GGA-PBEsol gives Ag diffusion along the Σ7(321)[-111] STGB in fcc Rh (remark: the same calculation in r2SCAN missed its lab check) an E_m(Ag_Rh–V_Rh) along [-111] of 1.25 eV and an E_m(Ag_Rh–V_Rh) along [1-45] of 1.56 eV.